First-principles data

| compound | system | method | remark | ¹⁷O quadrupolar coupling constant C_Q [MHz] | electric-field-gradient (EFG) asymmetry η |
|---|---|---|---|---|---|
| low-density a-InGaZnO₄ (ρ = 4.75 g/cm³) | O atom (neighbours Ga at 1.89 Å (which has 4 O), Ga at 1.91 Å (4 O), Zn at 1.95 Å (4 O); 2.12 Å from the defect) at an O vacancy (charge +2; the missing O was bonded to 2 In and 1 Ga; nearest metals Ga at 2.0 Å, In at 2.4 Å, Zn at 2.8 Å, Ga at 2.8 Å and In at 2.8 Å) | LAK on r²SCAN geometries | such values missed their lab check; a learned potential made the glass; includes a lasting rearrangement of the glass | -5.44 | 0.79 |